{"formula": "Ni(BF4)F", "sg": "C2/c", "xc": "r2SCAN+U", "valence-band separation E_v1 − E_v2 within the VBM spin channel [eV]": 0.01}
{"formula": "Y2IrO6", "sg": "P42/mnm", "xc": "DFT-r2SCAN", "valence-band separation E_v1 − E_v2 within the VBM spin channel [eV]": 0.02}
{"formula": "Mn2O(PO4)", "sg": "P-1", "xc": "r2SCAN+U", "valence-band separation E_v1 − E_v2 within the VBM spin channel [eV]": 0.00}
{"formula": "RbBaPuO4", "sg": "I4mm", "xc": "DFT-r2SCAN", "valence-band separation E_v1 − E_v2 within the VBM spin channel [eV]": 0.23}
{"formula": "GdCo2CmO6", "sg": "Pmc21", "xc": "r2SCAN+U", "valence-band separation E_v1 − E_v2 within the VBM spin channel [eV]": 0.09}
{"formula": "Ba2Cu2PuSe5", "sg": "C2/m", "xc": "r2SCAN+rVV10", "valence-band separation E_v1 − E_v2 within the VBM spin channel [eV]": 0.00}
{"formula": "pyrochlore Hg2Mn2SF6", "xc": "r2SCAN+U", "valence-band separation E_v1 − E_v2 within the VBM spin channel [eV]": 0.26}
{"formula": "HgFeCl14", "sg": "C2", "xc": "r2SCAN+rVV10", "valence-band separation E_v1 − E_v2 within the VBM spin channel [eV]": 0.02}
{"formula": "Fr2TlFeF6", "sg": "Fm-3m", "xc": "r2SCAN+U", "valence-band separation E_v1 − E_v2 within the VBM spin channel [eV]": 0.44}
{"formula": "Fr2WOCl5", "sg": "I4mm", "xc": "r2SCAN+U+rVV10", "valence-band separation E_v1 − E_v2 within the VBM spin channel [eV]": 0.77}
{"formula": "RbPdI2Br6", "sg": "P1", "xc": "r2SCAN+rVV10", "valence-band separation E_v1 − E_v2 within the VBM spin channel [eV]": 0.33}
{"formula": "ZnInCrSe4", "sg": "Imma", "xc": "DFT-r2SCAN", "valence-band separation E_v1 − E_v2 within the VBM spin channel [eV]": 0.00}
{"formula": "K2ReBr4Cl2", "sg": "C2/m", "xc": "r2SCAN+rVV10", "valence-band separation E_v1 − E_v2 within the VBM spin channel [eV]": 0.17}
{"formula": "CsRbNbF6", "sg": "P-31c", "xc": "DFT-r2SCAN", "valence-band separation E_v1 − E_v2 within the VBM spin channel [eV]": 0.00}
{"formula": "RbCoZrS3", "sg": "P21/m", "xc": "DFT-r2SCAN", "valence-band separation E_v1 − E_v2 within the VBM spin channel [eV]": 0.44}
{"formula": "Rb2NdPuTe4", "sg": "P2/m", "xc": "r2SCAN+rVV10", "valence-band separation E_v1 − E_v2 within the VBM spin channel [eV]": 0.02}